First-principles data

Mg2Cd3Se3Te2 (R3m) by PET-MAD-S 1.6 (machine-learned potential) => formation enthalpy -0.92 eV/atom
Ga<sub>6</sub>N<sub>2</sub>P<sub>3</sub>As (#156) by HSEsol => calculated energy separation between the highest filled and lowest empty states 0.000 eV
TiCu2Al (Fm-3m), Sb substituting for Al, 1 in 8 by HSE06 => density of states N(E) averaged over approximately E<sub>F</sub> ± 0.4 eV 0.344 states/eV per atom
RhNi<sub>3</sub>Se<sub>8</sub> (#164) by r2SCAN+D3(BJ) => cell length a 7.163 Å, lattice parameter c 4.953 Å, mass per unit volume 6.872 g/cc, mean nearest-neighbour (NN) spacing 2.390 Å, average spacing between adjacent layers 4.953 Å
Tl4Cr2F2I3Cl3 (C2) by r2SCAN => mass per unit volume 5.978 g/cc, mean nearest-neighbour (NN) spacing 2.671 Å, cell length a 6.813 Å, cell length b 18.18 Å, lattice parameter c 6.802 Å, β (conventional cell) 107.5 °
Fe<sub>6</sub>Ge<sub>2</sub>P (#189) by PBEsol => wavenumber of the lowest-lying optical phonon at the Brillouin zone centre (negative if imaginary) 67.17 cm-1
Ta<sub>3</sub>NbSe<sub>3</sub>S<sub>3</sub> (#6) by r2SCAN => volume per atom 19.3 Å³ per atom
Mg<sub>6</sub>Pt<sub>5</sub>Au (#10), point defect Ag<sub>Mg</sub> (next to 2 Au, 4 Mg and 6 Pt), substitution level 1/12 by r2SCAN => substitutional energy 1.39 eV